First-principles data

cubic Zr₃Al₃C (Fd-3m) / anisotropic Eliashberg theory in r2SCAN / superconducting temperature by anisotropic Eliashberg theory in r2SCAN, with any correction for spin-orbit coupling: 5.4 K
tetragonal RhGa₈ (I4/mcm), spin-orbit: if heavy / anisotropic Eliashberg theory in r2SCAN / superconducting temperature by anisotropic Eliashberg theory in r2SCAN, with any correction for spin-orbit coupling: 5.0 K
cubic PdAl₂ (Fm-3m), spin-orbit: if heavy / anisotropic Eliashberg theory in r2SCAN / superconducting temperature by anisotropic Eliashberg theory in r2SCAN, with any correction for spin-orbit coupling: 0.4 K
orthorhombic Pd₃S (Cmcm), spin-orbit: if heavy / anisotropic Eliashberg theory in r2SCAN / superconducting temperature by anisotropic Eliashberg theory in r2SCAN, with any correction for spin-orbit coupling: 0.0 K
Zr3CuO (Cmcm) / anisotropic Eliashberg theory in r2SCAN / superconducting temperature by anisotropic Eliashberg theory in r2SCAN, with any correction for spin-orbit coupling: 4.6 K
trigonal NiBe₃ (P3m1) / anisotropic Eliashberg theory in r2SCAN / superconducting temperature by anisotropic Eliashberg theory in r2SCAN, with any correction for spin-orbit coupling: 0.0 K
hexagonal NbTcSi (P-62m), spin-orbit: if heavy / anisotropic Eliashberg theory in r2SCAN / superconducting temperature by anisotropic Eliashberg theory in r2SCAN, with any correction for spin-orbit coupling: 15.1 K
TcRh (Pmma), spin-orbit: if heavy / anisotropic Eliashberg theory in r2SCAN / superconducting temperature by anisotropic Eliashberg theory in r2SCAN, with any correction for spin-orbit coupling: 0.2 K